Calculated properties

dissociation of adsorbed Al(CH3)Cl into Al(CH3)* and Cl* on Al-terminated Al3Ti(110) was studied in optB88-vdW//rev-vdW-DF2 (remark: the same calculation in rev-vdW-DF2 missed its lab check; the top lies below the separated reactants or products), where its activation barrier relative to the adsorbed reactant equals 0.23 eV.

Within r²SCAN, molybdenum diffusing by the vacancy mechanism in cubic scandium trialuminide (Al3Sc) in Pm-3m (on the Al sublattice, in a pair with one Al vacancy) (remark: this method missed its lab check) is found to have an activation energy of diffusion at a fixed vacancy concentration of 1.91 eV.

Within HSE06 on r2SCAN+rVV10 geometries, N-substituted t-phase ZrO2 (space group P42/nmc), 3.12% of anion sites N, 1.56% of O sites vacant for charge compensation (no applied stress or strain, modeled with a Zr32O61N2 cell) (remark: not checked against measurements) is found to have a theoretical band gap (counting any defect levels) of 4.96 eV.

Within PBEsol ΔSCF on r2SCAN+rVV10 geometries, a surface Co atom (bonded to 7 Si, and to W of the adsorbate; 0.2 Å below the adsorbate-free surface's top heavy atom) beside reacted WF6 (split into F5W (on Co and Si) and F (on Si)) on bare CoSi2(111), ending in a Si-Co-Si trilayer (coverage 0.91 per nm²) (remark: its lab check passed, but had no case like this; other products may be lower) is found to have a Co 2p3/2 relative binding energy (substrate line set to zero) of 0.68 eV.